We ran r²SCAN on VPd2Au2 (space group I4/mmm, tetragonal) and found that its resistivity × MFP, worst axis is 20.1 ×10⁻¹⁶ Ω m².